DFT results

Formula; Space group; Functional; Cell volume per atom [A^3/atom]
LaTeO4Cl; #12; r²SCAN; 20.0
Hf8MoPt2; #12; r²SCAN; 20.6
H2TeCl6; #15; r2SCAN+rVV10; 24.4
SrZn3Sb3; #148; r2SCAN+rVV10; 27.5